DFT results

When ZnCd4Se2Te3 (No. 44) is calculated with r2SCAN+rVV10, the formation energy from the elements is -0.59 eV/atom.
When K2MgZnAs2 (P-4m2) is calculated with PET-OMAD-S (machine-learned potential), the formation energy from the elements is -0.56 eV/atom.
When Lu4Te3S3 (No. 6) is calculated with HSE06 hybrid DFT, the formation energy from the elements is -1.85 eV/atom.
We ran rVV10 on mercury difluoride (HgF2) (No. 156) and found that its formation energy from the elements is -1.47 eV/atom. Experiment gives HgF2 (fluorite (C1), Fm-3m) a formation enthalpy of -422.6 kJ/mol (298.15 K).
We ran r2SCAN+rVV10+SOC on Ti2Zn2Sn (Cmmm) and found that its formation energy from the elements is -0.28 eV/atom.
When HfSi2GeO8 (Immm) is calculated with r2SCAN meta-GGA, the formation energy from the elements is -2.68 eV/atom.
When Cu3MgPd2 (No. 123) is calculated with BEEF-vdW, the formation energy from the elements is -0.17 eV/atom.
When InRh2Ba (No. 166) is calculated with GGA-PBEsol, the formation energy from the elements is -0.28 eV/atom.
We ran r2SCAN+rVV10 on Al2Ga3P3As2 (No. 160) and found that its formation energy from the elements is -0.55 eV/atom.
We ran HSE06 hybrid DFT on W4Ta (No. 87) and found that its formation energy from the elements is -0.08 eV/atom.
We ran GGA-PBEsol on HfSc2SrO6 (No. 164) and found that its formation energy from the elements is -3.33 eV/atom.
When InGa4As4Bi (Imm2) is calculated with GGA-PBEsol, the formation energy from the elements is -0.18 eV/atom.